Relaxed structures from a DFT study of these cases:
- bis(ethylcyclopentadienyl)ruthenium adsorbed on a full inhibitor layer of (dimethylamino)trimethylsilane (bound by SiMe3(NMe2) + H* → SiC3H9* + C2H7N; 2.3 per nm²) on hydroxylated rutile SnO2(110), with 4.7 terminal OH and 4.7 bridging OH per nm²
- the reaction O-[C3H9Si]* + Ru(EtCp)2 → O-Ru(EtCp)* + [C3H9Si]EtCp (Ru(EtCp)2 = bis(ethylcyclopentadienyl)ruthenium) at a full inhibitor layer of (dimethylamino)trimethylsilane (bound by SiMe3(NMe2) + H* → SiC3H9* + C2H7N; 2.3 per nm²) on hydroxylated rutile SnO2(110), with 4.7 terminal OH and 4.7 bridging OH per nm²
- the reaction O-H* + Ru(EtCp)2 → O-Ru(EtCp)* + EtCpH (Ru(EtCp)2 = bis(ethylcyclopentadienyl)ruthenium) at a full inhibitor layer of (dimethylamino)trimethylsilane (bound by SiMe3(NMe2) + H* → SiC3H9* + C2H7N; 2.3 per nm²) on hydroxylated rutile SnO2(110), with 4.7 terminal OH and 4.7 bridging OH per nm²
- bis(ethylcyclopentadienyl)ruthenium adsorbed on a full inhibitor layer of (dimethylamino)trimethylsilane (bound by SiMe3(NMe2) + H* → SiC3H9* + C2H7N; 2.3 per nm²), less one molecule per cell, on hydroxylated rutile SnO2(110), with 4.7 terminal OH and 4.7 bridging OH per nm²
- the reaction O-H* + Ru(EtCp)2 → O-Ru(EtCp)* + EtCpH (Ru(EtCp)2 = bis(ethylcyclopentadienyl)ruthenium) at a full inhibitor layer of (dimethylamino)trimethylsilane (bound by SiMe3(NMe2) + H* → SiC3H9* + C2H7N; 2.3 per nm²), less one molecule per cell, on hydroxylated rutile SnO2(110), with 4.7 terminal OH and 4.7 bridging OH per nm²
- the reaction O-[C3H9Si]* + Ru(EtCp)2 → O-Ru(EtCp)* + [C3H9Si]EtCp (Ru(EtCp)2 = bis(ethylcyclopentadienyl)ruthenium) at a full inhibitor layer of (dimethylamino)trimethylsilane (bound by SiMe3(NMe2) + H* → SiC3H9* + C2H7N; 2.3 per nm²), less one molecule per cell, on hydroxylated rutile SnO2(110), with 4.7 terminal OH and 4.7 bridging OH per nm²

They can include metastable forms and reference structures, such as a clean host or a free molecule. Learned potentials proposed many of the starting structures, and made any amorphous part.

A slab (C9H48O108Si3Sn48), relaxed in r2SCAN+rVV10 with the first 90 atoms held:
216
Lattice="11.7086 0 0 4.0184 10.9974 0 0 0 32.5" pbc="T T F"
H 0.828 0.143 6.004
H 3.453 1.976 6.006
H 6.062 3.806 6
H 8.692 5.643 6.003
H 11.317 7.475 6.007
H 13.927 9.304 6.001
O 2.922 1.295 6.444
O 5.537 3.125 6.444
O 8.164 4.962 6.444
O 10.786 6.794 6.445
O 13.402 8.622 6.445
O 4.319 10.459 6.444
H 6.565 1.755 6.693
H 9.187 3.588 6.692
H 11.807 5.422 6.694
H 2.718 7.256 6.695
H 5.341 9.089 6.694
H 7.963 10.921 6.693
O 7.095 1.01 7.107
O 9.716 2.843 7.107
O 12.337 4.676 7.109
O 3.249 6.51 7.108
O 5.871 8.343 7.108
O 8.492 10.176 7.108
O 9.669 0.12 8.24
O 12.29 1.953 8.241
O 3.202 3.786 8.242
O 5.824 5.619 8.24
O 8.445 7.452 8.241
O 11.066 9.284 8.242
Sn 2.659 1.777 8.392
Sn 5.279 3.61 8.392
Sn 7.901 5.443 8.391
Sn 10.522 7.275 8.392
Sn 13.143 9.109 8.392
Sn 4.056 10.942 8.392
Sn 8.5 1.793 8.464
Sn 11.122 3.626 8.466
Sn 2.034 5.459 8.466
Sn 4.655 7.292 8.465
Sn 7.277 9.125 8.466
Sn 9.898 10.958 8.466
O 4.719 1.633 8.638
O 7.339 3.466 8.635
O 9.961 5.299 8.638
O 12.582 7.132 8.639
O 3.494 8.965 8.635
O 6.116 10.798 8.637
O 7.262 0.776 9.745
O 9.883 2.609 9.745
O 12.504 4.442 9.746
O 3.417 6.274 9.745
O 6.038 8.107 9.745
O 8.659 9.94 9.746
O 11.658 0.071 10.449
O 2.571 1.904 10.45
O 5.192 3.738 10.449
O 7.813 5.571 10.449
O 10.434 7.403 10.45
O 13.055 9.236 10.45
Sn 1.314 0.911 11.747
O 5.114 1.058 11.712
Sn 3.936 2.744 11.747
O 7.735 2.891 11.712
Sn 6.556 4.577 11.747
O 10.356 4.724 11.713
Sn 9.178 6.41 11.747
O 12.977 6.557 11.713
Sn 11.799 8.243 11.747
O 3.89 8.39 11.713
Sn 14.42 10.076 11.748
O 6.511 10.223 11.714
Sn 7.173 0.905 11.802
Sn 9.794 2.737 11.802
Sn 12.415 4.57 11.802
Sn 3.328 6.403 11.802
Sn 5.949 8.236 11.802
Sn 8.57 10.069 11.803
O 9.226 0.759 11.857
O 11.847 2.592 11.857
O 2.76 4.425 11.858
O 5.381 6.258 11.858
O 8.002 8.091 11.858
O 10.623 9.924 11.857
O 2.657 1.782 13.054
O 5.278 3.615 13.054
O 7.899 5.448 13.054
O 10.52 7.281 13.055
O 13.141 9.114 13.055
O 4.054 10.947 13.054
O 9.743 2.811 13.848
O 3.277 6.477 13.848
O 8.52 10.143 13.848
O 7.12 0.977 13.85
O 12.363 4.642 13.851
O 5.896 8.308 13.85
O 9.641 0.165 15.043
O 12.261 2 15.043
O 3.175 3.83 15.043
O 5.795 5.666 15.044
O 8.417 7.496 15.044
O 11.037 9.332 15.044
Sn 11.694 0.021 15.098
Sn 2.605 1.854 15.099
Sn 5.228 3.687 15.097
Sn 7.848 5.52 15.099
Sn 10.47 7.352 15.098
Sn 13.09 9.186 15.1
Sn 5.84 0.013 15.162
O 4.664 1.7 15.189
Sn 8.468 1.848 15.153
O 7.288 3.533 15.195
Sn 11.082 3.679 15.161
O 9.906 5.366 15.189
Sn 13.711 5.513 15.153
O 12.53 7.199 15.195
Sn 4.616 7.345 15.161
O 3.44 9.031 15.189
Sn 7.244 9.179 15.153
O 6.064 10.865 15.195
O 7.212 0.856 16.451
O 9.831 2.674 16.46
O 12.454 4.522 16.451
O 3.365 6.34 16.459
O 5.988 8.188 16.451
O 8.608 10.006 16.46
O 11.611 0.146 17.152
O 2.508 1.99 17.156
O 5.145 3.812 17.152
O 7.75 5.656 17.156
O 10.387 7.477 17.152
O 12.993 9.322 17.156
O 5.045 1.115 18.221
O 10.288 4.781 18.222
O 3.821 8.447 18.222
O 7.699 2.964 18.298
O 12.942 6.629 18.298
O 6.476 10.295 18.298
Sn 1.279 0.963 18.434
Sn 3.901 2.797 18.427
Sn 6.522 4.629 18.434
Sn 9.143 6.463 18.428
Sn 11.764 8.295 18.434
Sn 14.386 10.129 18.428
Sn 7.115 0.983 18.496
Sn 9.746 2.808 18.535
Sn 12.357 4.649 18.496
Sn 3.28 6.474 18.534
Sn 5.891 8.314 18.496
Sn 8.522 10.14 18.535
O 9.193 0.804 18.674
O 11.821 2.634 18.667
O 2.727 4.47 18.673
O 5.355 6.3 18.667
O 7.969 8.136 18.674
O 10.597 9.966 18.667
O 2.682 1.756 19.795
O 5.315 3.567 19.78
O 7.924 5.421 19.795
O 10.557 7.233 19.781
O 13.167 9.087 19.795
O 4.092 10.898 19.78
H 3.21 1.025 20.218
H 5.849 2.791 20.164
H 8.452 4.691 20.219
H 11.091 6.457 20.165
H 13.694 8.357 20.219
H 4.626 10.121 20.163
O 6.735 1.445 20.421
O 11.979 5.11 20.421
O 5.512 8.776 20.421
O 9.555 3.309 20.48
O 3.091 6.975 20.48
O 8.332 10.643 20.48
H 6.096 0.793 20.753
H 11.342 4.457 20.754
H 4.874 8.123 20.753
H 8.712 0.416 21.531
H 2.259 4.081 21.519
H 7.503 7.749 21.521
H 10.462 0.48 21.797
H 4.005 4.148 21.818
H 9.248 7.822 21.819
Si 9.474 2.725 22.037
Si 3.007 6.392 22.037
Si 8.244 10.062 22.037
C 9.499 0.868 22.133
C 3.034 4.535 22.136
C 8.277 8.205 22.137
H 7.042 3.13 22.293
H 12.282 6.792 22.292
H 5.809 10.462 22.281
H 11.906 2.974 22.545
H 5.438 6.651 22.548
H 10.673 10.331 22.558
H 2.717 0.896 22.763
C 7.944 3.467 22.807
H 7.974 4.56 22.77
C 13.183 7.133 22.805
H 13.211 8.226 22.762
C 6.707 10.8 22.8
H 5.767 0.797 23.006
C 10.972 3.354 22.968
H 11.035 4.445 22.998
C 4.502 7.025 22.97
H 4.56 8.117 23.003
C 9.733 10.702 22.976
H 9.355 0.557 23.173
H 2.87 4.224 23.172
H 8.115 7.894 23.174
H 6.616 10.511 23.85
H 7.858 3.177 23.858
H 13.098 6.848 23.857
H 10.921 3.005 24.003
H 4.452 6.674 24.005
H 9.68 10.353 24.011

A slab (C20H58O108RuSi2Sn48), relaxed in r2SCAN+rVV10 with the first 90 atoms held:
237
Lattice="11.7086 0 0 4.0184 10.9974 0 0 0 35" pbc="T T F"
H 0.828 0.143 6.003
H 3.453 1.976 6.006
H 6.062 3.806 6
H 8.692 5.643 6.003
H 11.317 7.475 6.007
H 13.927 9.304 6.001
O 2.922 1.295 6.444
O 5.537 3.125 6.444
O 8.164 4.962 6.444
O 10.786 6.794 6.445
O 13.402 8.622 6.445
O 4.319 10.459 6.444
H 6.565 1.755 6.693
H 9.187 3.588 6.692
H 11.807 5.422 6.694
H 2.718 7.256 6.695
H 5.341 9.089 6.694
H 7.963 10.921 6.693
O 7.095 1.01 7.107
O 9.716 2.843 7.107
O 12.337 4.676 7.109
O 3.249 6.51 7.108
O 5.871 8.343 7.108
O 8.492 10.176 7.108
O 9.669 0.12 8.24
O 12.29 1.953 8.241
O 3.202 3.786 8.242
O 5.824 5.619 8.24
O 8.445 7.452 8.241
O 11.066 9.284 8.242
Sn 2.659 1.777 8.392
Sn 5.279 3.61 8.392
Sn 7.901 5.443 8.391
Sn 10.522 7.275 8.392
Sn 13.143 9.109 8.392
Sn 4.056 10.942 8.392
Sn 8.5 1.793 8.464
Sn 11.122 3.626 8.466
Sn 2.034 5.459 8.466
Sn 4.655 7.292 8.465
Sn 7.277 9.125 8.466
Sn 9.898 10.958 8.466
O 4.719 1.633 8.638
O 7.339 3.466 8.635
O 9.961 5.299 8.638
O 12.582 7.132 8.639
O 3.494 8.965 8.635
O 6.116 10.798 8.637
O 7.262 0.776 9.745
O 9.883 2.609 9.745
O 12.504 4.442 9.746
O 3.417 6.274 9.745
O 6.038 8.107 9.745
O 8.659 9.94 9.746
O 11.658 0.071 10.449
O 2.571 1.904 10.45
O 5.192 3.738 10.449
O 7.813 5.571 10.449
O 10.434 7.403 10.45
O 13.055 9.236 10.45
Sn 1.314 0.911 11.747
O 5.114 1.058 11.712
Sn 3.936 2.744 11.747
O 7.735 2.891 11.712
Sn 6.556 4.577 11.747
O 10.356 4.724 11.713
Sn 9.178 6.41 11.747
O 12.977 6.557 11.713
Sn 11.799 8.243 11.747
O 3.89 8.39 11.713
Sn 14.42 10.076 11.748
O 6.511 10.223 11.714
Sn 7.173 0.905 11.802
Sn 9.794 2.737 11.802
Sn 12.415 4.57 11.802
Sn 3.328 6.403 11.802
Sn 5.949 8.236 11.802
Sn 8.57 10.069 11.802
O 9.226 0.759 11.857
O 11.847 2.592 11.857
O 2.76 4.425 11.857
O 5.381 6.258 11.858
O 8.002 8.091 11.858
O 10.623 9.924 11.857
O 2.657 1.782 13.054
O 5.278 3.615 13.054
O 7.899 5.448 13.054
O 10.52 7.281 13.055
O 13.141 9.114 13.055
O 4.054 10.947 13.054
O 12.36 4.641 13.848
O 3.279 6.477 13.846
O 7.121 0.975 13.852
O 9.743 2.811 13.85
O 5.901 8.311 13.851
O 8.52 10.142 13.852
O 9.642 0.166 15.047
O 12.262 1.998 15.043
O 3.174 3.83 15.045
O 5.798 5.667 15.048
O 8.417 7.495 15.046
O 11.036 9.33 15.049
Sn 11.695 0.02 15.098
Sn 2.606 1.852 15.099
Sn 5.229 3.687 15.096
Sn 7.85 5.519 15.101
Sn 13.706 5.511 15.144
Sn 10.469 7.352 15.099
Sn 13.09 9.186 15.096
Sn 5.84 0.013 15.163
O 4.664 1.7 15.192
Sn 8.468 1.847 15.155
O 7.288 3.533 15.197
Sn 11.083 3.677 15.161
O 9.908 5.365 15.197
O 12.528 7.198 15.194
Sn 4.623 7.349 15.154
O 3.441 9.031 15.189
Sn 7.245 9.178 15.16
O 6.064 10.864 15.2
O 3.368 6.338 16.439
O 7.21 0.857 16.455
O 9.831 2.681 16.464
O 12.454 4.516 16.452
O 5.989 8.19 16.461
O 8.606 10.006 16.467
O 11.613 0.15 17.155
O 2.51 1.982 17.16
O 5.147 3.811 17.151
O 7.76 5.652 17.164
O 10.374 7.481 17.16
O 12.994 9.321 17.151
O 5.045 1.114 18.229
O 3.825 8.452 18.212
O 7.7 2.966 18.292
O 10.301 4.785 18.266
O 12.927 6.625 18.258
O 6.476 10.289 18.326
Sn 1.281 0.961 18.441
Sn 3.903 2.796 18.425
Sn 6.522 4.629 18.435
Sn 9.144 6.46 18.443
Sn 11.764 8.296 18.427
Sn 14.383 10.129 18.425
Sn 7.114 0.988 18.501
Sn 9.749 2.804 18.533
Sn 12.365 4.646 18.502
Sn 3.275 6.475 18.483
Sn 5.887 8.312 18.518
Sn 8.526 10.136 18.539
O 9.191 0.801 18.668
O 11.826 2.635 18.678
O 2.735 4.472 18.663
O 5.352 6.299 18.659
O 7.967 8.133 18.698
O 10.6 9.968 18.672
O 2.681 1.765 19.802
O 5.304 3.578 19.786
O 7.923 5.413 19.808
O 10.559 7.241 19.798
O 13.171 9.072 19.789
O 4.088 10.895 19.785
H 3.21 1.037 20.224
H 5.839 2.809 20.18
H 8.445 4.677 20.227
H 11.102 6.496 20.202
H 13.71 8.315 20.172
H 4.607 10.114 20.179
O 6.741 1.46 20.427
O 12.124 5.14 20.449
O 3.065 7.027 20.42
O 9.536 3.264 20.475
O 5.46 8.745 20.45
O 8.345 10.643 20.483
H 6.109 0.806 20.763
H 4.817 8.086 20.766
H 11.577 4.467 20.877
H 2.668 6.36 20.997
H 8.655 0.365 21.536
H 10.417 0.345 21.726
H 8.968 7.786 21.715
H 4.838 5.201 21.82
H 7.204 7.885 21.763
Si 9.546 2.636 22.007
C 9.488 0.78 22.1
Si 8.27 10.117 22.053
H 12.174 8.194 22.198
C 8.121 8.267 22.209
H 12.023 2.79 22.342
H 14.527 8.628 22.258
H 5.91 10.9 22.298
H 7.161 3.164 22.436
H 2.277 4.641 22.501
H 10.732 10.181 22.481
C 2.837 0.073 22.819
H 3.057 1.145 22.777
H 8.207 4.532 22.84
C 4.469 5.025 22.821
H 12.401 6.548 22.794
C 11.132 3.17 22.852
C 8.115 3.442 22.889
H 11.222 4.257 22.947
C 9.842 10.624 22.937
H 5.97 0.709 22.977
C 11.95 7.515 23.025
H 9.38 0.475 23.146
H 10.866 7.395 23.061
C 3.114 4.738 23.182
H 5.337 8.818 23.167
H 8.142 7.98 23.266
C 3.126 8.506 23.285
C 4.464 8.619 23.768
H 11.149 2.759 23.866
H 8.078 3.16 23.945
H 6.707 10.811 23.871
C 5.248 5.031 24.017
H 9.798 10.267 23.971
H 6.307 5.225 24.079
Ru 3.747 6.598 24.164
C 12.482 8.059 24.345
C 13.971 8.204 24.386
H 12.031 9.04 24.538
C 3.048 4.576 24.604
H 1.697 2.162 24.668
H 12.655 4.555 24.916
C 4.376 4.75 25.111
H 12.17 7.41 25.17
C 4.44 8.39 25.178
C 1.851 4.196 25.414
C 1.764 2.682 25.624
C 3.084 8.135 25.555
H 5.294 8.399 25.838
H 2.653 2.314 26.141
H 0.889 2.414 26.22
H 4.66 4.691 26.153
H 1.899 4.701 26.384
H 14.442 7.914 26.554

A slab (C20H58O108RuSi2Sn48), relaxed in r2SCAN+rVV10 with the first 90 atoms held:
237
Lattice="11.7086 0 0 4.0184 10.9974 0 0 0 35" pbc="T T F"
H 0.828 0.143 6.003
H 3.453 1.976 6.006
H 6.062 3.806 6
H 8.692 5.643 6.003
H 11.317 7.475 6.007
H 13.927 9.304 6.001
O 2.922 1.295 6.444
O 5.537 3.125 6.444
O 8.164 4.962 6.444
O 10.786 6.794 6.445
O 13.402 8.622 6.445
O 4.319 10.459 6.444
H 6.565 1.755 6.693
H 9.187 3.588 6.692
H 11.807 5.422 6.694
H 2.718 7.256 6.695
H 5.341 9.089 6.694
H 7.963 10.921 6.693
O 7.095 1.01 7.107
O 9.716 2.843 7.107
O 12.337 4.676 7.109
O 3.249 6.51 7.108
O 5.871 8.343 7.108
O 8.492 10.176 7.108
O 9.669 0.12 8.24
O 12.29 1.953 8.241
O 3.202 3.786 8.242
O 5.824 5.619 8.24
O 8.445 7.452 8.241
O 11.066 9.284 8.242
Sn 2.659 1.777 8.392
Sn 5.279 3.61 8.392
Sn 7.901 5.443 8.391
Sn 10.522 7.275 8.392
Sn 13.143 9.109 8.392
Sn 4.056 10.942 8.392
Sn 8.5 1.793 8.464
Sn 11.122 3.626 8.466
Sn 2.034 5.459 8.466
Sn 4.655 7.292 8.465
Sn 7.277 9.125 8.466
Sn 9.898 10.958 8.466
O 4.719 1.633 8.638
O 7.339 3.466 8.635
O 9.961 5.299 8.638
O 12.582 7.132 8.639
O 3.494 8.965 8.635
O 6.116 10.798 8.637
O 7.262 0.776 9.745
O 9.883 2.609 9.745
O 12.504 4.442 9.746
O 3.417 6.274 9.745
O 6.038 8.107 9.745
O 8.659 9.94 9.746
O 11.658 0.071 10.449
O 2.571 1.904 10.45
O 5.192 3.738 10.449
O 7.813 5.571 10.449
O 10.434 7.403 10.45
O 13.055 9.236 10.45
Sn 1.314 0.911 11.747
O 5.114 1.058 11.712
Sn 3.936 2.744 11.747
O 7.735 2.891 11.712
Sn 6.556 4.577 11.747
O 10.356 4.724 11.713
Sn 9.178 6.41 11.747
O 12.977 6.557 11.713
Sn 11.799 8.243 11.747
O 3.89 8.39 11.713
Sn 14.42 10.076 11.748
O 6.511 10.223 11.714
Sn 7.173 0.905 11.802
Sn 9.794 2.737 11.802
Sn 12.415 4.57 11.802
Sn 3.328 6.403 11.802
Sn 5.949 8.236 11.802
Sn 8.57 10.069 11.802
O 9.226 0.759 11.857
O 11.847 2.592 11.857
O 2.76 4.425 11.857
O 5.381 6.258 11.858
O 8.002 8.091 11.858
O 10.623 9.924 11.857
O 2.657 1.782 13.054
O 5.278 3.615 13.054
O 7.899 5.448 13.054
O 10.52 7.281 13.055
O 13.141 9.114 13.055
O 4.054 10.947 13.054
O 12.36 4.64 13.849
O 3.279 6.477 13.846
O 7.122 0.975 13.852
O 9.743 2.811 13.85
O 5.901 8.311 13.85
O 8.52 10.142 13.851
O 9.642 0.166 15.046
O 12.263 1.999 15.043
O 3.175 3.83 15.044
O 5.798 5.667 15.047
O 8.418 7.495 15.045
O 11.036 9.33 15.047
Sn 11.696 0.021 15.097
Sn 2.607 1.853 15.1
Sn 5.229 3.687 15.096
Sn 7.85 5.519 15.102
Sn 13.706 5.51 15.144
Sn 10.47 7.352 15.1
Sn 13.09 9.185 15.096
Sn 5.841 0.013 15.163
O 4.664 1.7 15.192
Sn 8.468 1.847 15.156
O 7.289 3.534 15.196
Sn 11.084 3.677 15.161
O 9.908 5.365 15.197
O 12.529 7.197 15.194
Sn 4.623 7.349 15.154
O 3.442 9.031 15.186
Sn 7.246 9.178 15.158
O 6.065 10.864 15.2
O 3.37 6.336 16.438
O 7.209 0.858 16.454
O 9.832 2.681 16.464
O 12.455 4.516 16.453
O 5.992 8.187 16.458
O 8.608 10.005 16.465
O 12.994 9.32 17.147
O 11.612 0.153 17.152
O 2.51 1.987 17.16
O 5.146 3.812 17.151
O 7.76 5.652 17.165
O 10.376 7.479 17.162
O 5.043 1.112 18.23
O 3.827 8.455 18.196
O 7.699 2.966 18.291
O 10.301 4.784 18.269
O 12.929 6.624 18.258
O 6.479 10.291 18.32
Sn 1.282 0.962 18.438
Sn 3.904 2.797 18.428
Sn 6.521 4.628 18.437
Sn 9.144 6.459 18.445
Sn 11.766 8.296 18.428
Sn 14.383 10.13 18.422
Sn 7.113 0.989 18.502
Sn 9.749 2.803 18.534
Sn 12.366 4.646 18.504
Sn 3.276 6.479 18.483
Sn 5.887 8.314 18.514
Sn 8.528 10.133 18.537
O 9.189 0.8 18.662
O 11.828 2.635 18.677
O 2.738 4.476 18.67
O 5.352 6.3 18.665
O 7.966 8.13 18.697
O 10.601 9.968 18.67
O 2.682 1.763 19.805
O 5.302 3.579 19.785
O 7.923 5.41 19.811
O 10.561 7.241 19.799
O 13.171 9.074 19.783
O 4.091 10.896 19.779
H 3.209 1.034 20.228
H 5.837 2.812 20.183
H 8.439 4.674 20.237
H 11.103 6.493 20.201
H 13.726 8.319 20.163
H 4.615 10.113 20.168
O 6.728 1.465 20.426
O 12.122 5.144 20.447
O 3.077 7.089 20.404
O 5.461 8.76 20.443
O 9.53 3.24 20.479
O 8.349 10.622 20.487
H 6.093 0.81 20.757
H 4.795 8.118 20.755
H 11.594 4.463 20.888
H 2.763 6.446 21.055
H 8.59 0.337 21.484
H 5.289 5.803 21.575
H 10.349 0.235 21.67
H 8.947 7.702 21.701
H 7.18 7.855 21.788
C 9.442 0.709 22.049
Si 9.592 2.56 21.99
H 2.903 4.594 22.047
Si 8.304 10.06 22.047
H 12.088 2.608 22.143
C 8.122 8.214 22.202
H 13.751 8.459 22.344
H 5.975 10.893 22.289
H 10.773 10.072 22.402
H 7.26 3.189 22.546
C 4.924 5.463 22.533
H 11.52 7.723 22.689
C 11.254 2.967 22.756
C 3.661 4.841 22.782
H 4.553 9.288 22.842
C 2.886 0.006 22.853
H 3.125 1.074 22.89
H 11.395 4.035 22.938
H 8.381 4.493 22.942
H 12.291 6.147 22.86
C 9.908 10.52 22.899
H 6.064 0.6 22.959
C 8.246 3.407 22.963
H 9.322 0.397 23.091
H 8.162 7.947 23.263
C 14.262 8.384 23.29
C 11.665 6.882 23.372
H 10.684 6.439 23.552
C 3.877 8.844 23.557
H 11.338 2.464 23.725
C 5.626 5.536 23.772
H 6.608 5.959 23.916
H 9.892 10.137 23.924
H 6.715 10.671 23.878
H 8.242 3.095 24.011
Ru 3.795 6.697 23.95
C 3.575 4.526 24.178
H 13.214 4.136 24.372
C 13.707 7.851 24.496
H 2.521 2.744 24.646
C 12.315 7.331 24.675
C 2.438 3.82 24.846
C 4.8 4.957 24.783
C 4.154 8.601 24.937
H 11.703 8.118 25.133
H 12.33 6.504 25.391
C 2.998 7.986 25.513
H 5.075 8.831 25.452
H 5.053 4.871 25.829
C 2.36 4.048 26.35
H 2.892 7.678 26.543
H 2.313 5.115 26.576
H 1.476 3.567 26.77
H 3.233 3.637 26.862

A slab (C20H58O108RuSi2Sn48), relaxed in r2SCAN+rVV10 with the first 90 atoms held:
237
Lattice="11.7086 0 0 4.0184 10.9974 0 0 0 35" pbc="T T F"
H 0.828 0.143 6.003
H 3.453 1.976 6.006
H 6.062 3.806 6
H 8.692 5.643 6.003
H 11.317 7.475 6.007
H 13.927 9.304 6.001
O 2.922 1.295 6.444
O 5.537 3.125 6.444
O 8.164 4.962 6.444
O 10.786 6.794 6.445
O 13.402 8.622 6.445
O 4.319 10.459 6.444
H 6.565 1.755 6.693
H 9.187 3.588 6.692
H 11.807 5.422 6.694
H 2.718 7.256 6.695
H 5.341 9.089 6.694
H 7.963 10.921 6.693
O 7.095 1.01 7.107
O 9.716 2.843 7.107
O 12.337 4.676 7.109
O 3.249 6.51 7.108
O 5.871 8.343 7.108
O 8.492 10.176 7.108
O 9.669 0.12 8.24
O 12.29 1.953 8.241
O 3.202 3.786 8.242
O 5.824 5.619 8.24
O 8.445 7.452 8.241
O 11.066 9.284 8.242
Sn 2.659 1.777 8.392
Sn 5.279 3.61 8.392
Sn 7.901 5.443 8.391
Sn 10.522 7.275 8.392
Sn 13.143 9.109 8.392
Sn 4.056 10.942 8.392
Sn 8.5 1.793 8.464
Sn 11.122 3.626 8.466
Sn 2.034 5.459 8.466
Sn 4.655 7.292 8.465
Sn 7.277 9.125 8.466
Sn 9.898 10.958 8.466
O 4.719 1.633 8.638
O 7.339 3.466 8.635
O 9.961 5.299 8.638
O 12.582 7.132 8.639
O 3.494 8.965 8.635
O 6.116 10.798 8.637
O 7.262 0.776 9.745
O 9.883 2.609 9.745
O 12.504 4.442 9.746
O 3.417 6.274 9.745
O 6.038 8.107 9.745
O 8.659 9.94 9.746
O 11.658 0.071 10.449
O 2.571 1.904 10.45
O 5.192 3.738 10.449
O 7.813 5.571 10.449
O 10.434 7.403 10.45
O 13.055 9.236 10.45
Sn 1.314 0.911 11.747
O 5.114 1.058 11.712
Sn 3.936 2.744 11.747
O 7.735 2.891 11.712
Sn 6.556 4.577 11.747
O 10.356 4.724 11.713
Sn 9.178 6.41 11.747
O 12.977 6.557 11.713
Sn 11.799 8.243 11.747
O 3.89 8.39 11.713
Sn 14.42 10.076 11.748
O 6.511 10.223 11.714
Sn 7.173 0.905 11.802
Sn 9.794 2.737 11.802
Sn 12.415 4.57 11.802
Sn 3.328 6.403 11.802
Sn 5.949 8.236 11.802
Sn 8.57 10.069 11.802
O 9.226 0.759 11.857
O 11.847 2.592 11.857
O 2.76 4.425 11.857
O 5.381 6.258 11.858
O 8.002 8.091 11.858
O 10.623 9.924 11.857
O 2.657 1.782 13.054
O 5.278 3.615 13.054
O 7.899 5.448 13.054
O 10.52 7.281 13.055
O 13.141 9.114 13.055
O 4.054 10.947 13.054
O 9.743 2.811 13.85
O 12.36 4.641 13.849
O 3.279 6.477 13.846
O 7.121 0.976 13.852
O 5.9 8.31 13.851
O 8.52 10.142 13.851
O 9.642 0.165 15.046
O 12.262 2 15.042
O 3.174 3.83 15.042
O 5.798 5.667 15.046
O 8.419 7.496 15.045
O 11.036 9.33 15.046
Sn 11.695 0.021 15.098
Sn 2.606 1.853 15.099
Sn 5.228 3.687 15.095
Sn 7.85 5.52 15.1
Sn 13.707 5.511 15.145
Sn 10.47 7.352 15.1
Sn 13.09 9.186 15.097
Sn 5.84 0.013 15.163
O 4.664 1.7 15.191
Sn 8.468 1.847 15.155
O 7.288 3.534 15.197
Sn 11.083 3.677 15.162
O 9.908 5.365 15.195
O 12.529 7.198 15.194
Sn 4.622 7.348 15.157
O 3.441 9.031 15.187
Sn 7.246 9.179 15.158
O 6.064 10.864 15.199
O 3.367 6.336 16.443
O 7.21 0.856 16.454
O 9.831 2.68 16.462
O 12.455 4.52 16.454
O 5.992 8.188 16.458
O 8.607 10.006 16.467
O 5.143 3.811 17.148
O 11.611 0.153 17.153
O 2.508 1.988 17.158
O 7.761 5.654 17.161
O 10.381 7.479 17.161
O 12.99 9.321 17.152
O 5.045 1.115 18.227
O 3.825 8.453 18.194
O 7.701 2.963 18.292
O 10.295 4.783 18.258
O 12.934 6.626 18.279
O 6.475 10.292 18.315
Sn 1.28 0.963 18.439
Sn 3.901 2.797 18.426
Sn 6.523 4.627 18.426
Sn 9.144 6.462 18.441
Sn 11.765 8.297 18.435
Sn 14.385 10.128 18.422
Sn 7.114 0.985 18.5
Sn 9.748 2.803 18.534
Sn 12.362 4.648 18.503
Sn 3.279 6.478 18.494
Sn 5.888 8.313 18.511
Sn 8.522 10.139 18.541
O 9.191 0.801 18.667
O 11.824 2.635 18.673
O 2.735 4.477 18.682
O 5.355 6.297 18.652
O 7.968 8.135 18.696
O 10.596 9.967 18.677
O 2.679 1.767 19.8
O 5.314 3.569 19.774
O 7.921 5.413 19.804
O 10.559 7.238 19.797
O 13.171 9.081 19.79
O 4.09 10.893 19.781
H 3.208 1.039 20.224
H 5.846 2.798 20.17
H 8.442 4.679 20.227
H 11.099 6.486 20.199
H 13.712 8.333 20.19
H 4.616 10.111 20.17
O 6.74 1.454 20.427
O 12.068 5.117 20.446
O 3.114 7.097 20.418
O 5.46 8.744 20.44
O 9.541 3.26 20.482
O 8.325 10.654 20.486
H 4.776 8.103 20.716
H 6.104 0.803 20.764
H 11.476 4.453 20.829
H 2.913 6.462 21.122
H 8.681 0.336 21.497
H 10.436 0.339 21.744
H 7.262 7.846 21.699
H 9.029 7.816 21.678
H 2.35 4.649 21.761
H 5.058 4.902 21.79
Si 9.525 2.619 22.011
C 9.49 0.76 22.089
Si 8.221 10.111 22.051
C 8.157 8.254 22.169
H 12.216 8.329 22.27
H 5.809 10.701 22.282
H 11.991 2.812 22.37
H 7.126 3.057 22.421
H 14.593 8.569 22.364
H 10.668 10.312 22.55
C 3.003 4.577 22.622
C 4.43 4.685 22.639
H 12.305 6.615 22.687
H 2.838 1.044 22.782
C 6.733 10.953 22.807
C 11.091 3.167 22.882
C 8.061 3.376 22.884
H 8.101 4.47 22.855
H 5.796 0.791 23.022
H 11.165 4.253 22.988
C 11.939 7.587 23.024
C 9.74 10.697 22.981
H 9.35 0.451 23.13
H 10.849 7.557 23.061
H 8.173 7.942 23.219
H 5.418 8.379 23.231
C 3.188 8.269 23.354
C 4.534 8.177 23.816
H 11.111 2.74 23.89
H 8.036 3.072 23.934
C 2.574 4.273 23.95
H 6.606 10.664 23.854
C 4.871 4.433 23.972
Ru 3.604 6.202 23.99
H 9.69 10.339 24.014
H 1.554 4.116 24.264
H 5.897 4.432 24.308
C 12.52 7.941 24.387
C 14.015 7.923 24.426
H 12.172 8.94 24.68
C 3.727 4.181 24.793
H 12.142 7.25 25.146
C 4.496 7.783 25.189
C 3.126 7.628 25.563
H 4.738 1.853 25.849
H 5.351 7.636 25.83
H 2.979 1.749 25.859
C 3.745 3.749 26.222
C 3.836 2.225 26.34
H 2.763 7.341 26.538
H 2.841 4.107 26.723
H 4.593 4.214 26.731
H 3.86 1.91 27.385
